Task: estimate the LAK + Landauer transport result for the Ta-terminated NaCl-type TaN(111)/fcc Rh(111) heterostructure (listed from the bottom up, matched at 3:4 surface cells, strained by up to 0.1%, each crystal's close-packed rows turned from the last one's by 30°) (remark: the same calculation in r2SCAN missed its lab check on sharp joins of pure metals; an idealized interface).
Answer: specific resistance 1.05 fΩ m², mean electron reflection probability (incident from the lower TaN) 62.3 %, mean electron reflection probability (incident from the upper Rh) 71.4 % and Landauer conductance per area 0.6338 ×10¹⁵ S/m²